Simulation summary

Zr$_{6}$SiBi$_{2}$ (space group P-62m)
functional: r²SCAN
position of the reflectivity dip: 460 nm
reflectance at the dip minimum: 34 %

Th2IrBr2 (space group R-3m)
functional: r²SCAN+rVV10
position of the reflectivity dip: 620 nm
reflectance at the dip minimum: 22 %

BiCoPtO6 (space group P-31c)
functional: r²SCAN+U
position of the reflectivity dip: 600 nm
reflectance at the dip minimum: 14 %

HfPd (space group Pm-3m)
functional: r²SCAN
position of the reflectivity dip: 410 nm
reflectance at the dip minimum: 17 %

TbSnGe (space group Cmcm)
functional: r²SCAN
position of the reflectivity dip: 460 nm
reflectance at the dip minimum: 47 %

MgNiPdSn (space group F-43m)
functional: r²SCAN
position of the reflectivity dip: 620 nm
reflectance at the dip minimum: 33 %

Pd$_{3}$Au$_{2}$Bi (space group Cmmm)
functional: r²SCAN
position of the reflectivity dip: 720 nm
reflectance at the dip minimum: 58 %

Cu$_{5}$In (space group Cmmm)
functional: r²SCAN
position of the reflectivity dip: 460 nm
reflectance at the dip minimum: 47 %

ScHf$_{3}$Pt$_{12}$ (space group P4/mmm)
functional: r²SCAN
position of the reflectivity dip: 530 nm
reflectance at the dip minimum: 53 %

La$_{2}$MgCu$_{3}$Zn$_{4}$ (space group P-4m2)
functional: r²SCAN
position of the reflectivity dip: 390 nm
reflectance at the dip minimum: 45 %

Ni$_{2}$InSn (space group Pmm2)
functional: r²SCAN
position of the reflectivity dip: 430 nm
reflectance at the dip minimum: 37 %

LaZn4Ga3 (space group P4/mmm)
functional: r²SCAN
position of the reflectivity dip: 740 nm
reflectance at the dip minimum: 46 %